HfGeSeTe3 (Cmc21, orthorhombic), at p = 6 GPa by HSE06+D3(BJ) → calculated direct band gap 0.538 eV
Hg6S5Se (C222, orthorhombic) by HSE06 → calculated direct band gap 0.246 eV
Hg2Mg2SSe3 (R3m, rhombohedral) by HSE06 → calculated direct band gap 0.941 eV
Nb2PbS6 (P-31m, trigonal) by HSE06 → calculated direct band gap 0.654 eV
Zn4Pb3S7 (Cm, monoclinic) by PBE0 → calculated direct band gap 2.658 eV
CS14 (R-3m, rhombohedral), at p = 1 GPa by HSE06+D3 → calculated direct band gap 3.604 eV, harmonic mean of the directional hole effective masses 2.357 m_e
C6H7NO3 (P21/m, monoclinic) by HSE03 → calculated direct band gap 4.274 eV
AlB4N5 (I-4, tetragonal), -1.5% axial strain in the [001] direction by HSE06 → calculated direct band gap 6.271 eV, harmonic mean of the directional hole effective masses 0.594 m_e, E_strain 2.646 meV atom⁻¹, axial stress under uniaxial loading (tensile positive) -8.249 GPa
Ag5FI4 (I4/mmm, tetragonal) by r2SCAN → calculated direct band gap 1.399 eV
VTl2SCl5 (I4mm, tetragonal) by PBEsol → calculated direct band gap 0.703 eV
CdLi2STe (P3m1, trigonal) by HSE06 → calculated direct band gap 2.489 eV
SnPb4S3Se2 (I4/mmm, tetragonal) by r2SCAN → calculated direct band gap 0.361 eV
Cd4MgHgSe4Te2 (Pmm2), at 3 GPa by r2SCAN0+SOC → calculated direct band gap 1.990 eV
SrHOCl (P3m1, trigonal) by HSE06 → calculated direct band gap 6.324 eV, energy per atom referenced to the C2/m structure 22.46 meV atom⁻¹
Ga6NP5 (P3m1, trigonal) by HSE06 → calculated direct band gap 0.451 eV
In2Al5Sb6As (R3m) by HSE06 → calculated direct band gap 0.605 eV
Ga2B4AsSb5 (Pmm2) by HSE06 → calculated direct band gap 0.534 eV
RbCsBrI (P4/mmm, tetragonal), -3% uniaxial deformation along [100], cell otherwise fixed by B3PW91 → calculated direct band gap 5.443 eV
Sr2BiI (R-3m) by RS-DDH → calculated direct band gap 1.825 eV
AgSr2LiO4 (P4/mmm, tetragonal) by evGW@r2SCAN → calculated direct band gap 3.312 eV
Cs2RbAsF6 (Fm-3m) by HSE06 → calculated direct band gap 5.863 eV, median optical excitation energy 14.08 eV
Ga3Se2S (P3m1), +0.75% biaxial strain in the (0001) plane by DD-RSH-CAM (remark: doubtful: the cell may not be fully relaxed) → calculated direct band gap 1.921 eV
In4B3P7 (Imm2, orthorhombic) by PBE0 → calculated direct band gap 1.846 eV
CoRh3P4S4 (R3) by LC-ωPBE → calculated direct band gap 6.889 eV
BiN2F5 (Immm, orthorhombic), -1.5% (100) biaxial strain by LDA → calculated direct band gap 2.473 eV
AlNa2H5 (P4/mmm, tetragonal) by HSE06 → calculated direct band gap 3.252 eV, harmonic mean of the directional hole effective masses 0.899 m_e, median optical excitation energy 8.301 eV
Al2YLaO6 (Imm2, orthorhombic), +0.8% axial strain in the [100] direction by HSE06@PBE → calculated direct band gap 5.992 eV
Pb3SSe2 (P-3m1, trigonal), -0.75% (0001) biaxial strain by PBEsol0 → calculated direct band gap 1.171 eV
C6H4ClNO2 (P1, triclinic), at p = 6 GPa by DD-r2SCANH → calculated direct band gap 5.168 eV
Mg4Te2I3Br (Cm) by GW (G0W0 from r2SCAN) → calculated direct band gap 2.911 eV
PbLa2I2 (R-3m, rhombohedral), +1% (001) biaxial strain by rev-vdW-DF2 → calculated direct band gap 0.476 eV
C2H16Ga9N (P21) by DD-PBE0 → calculated direct band gap 2.847 eV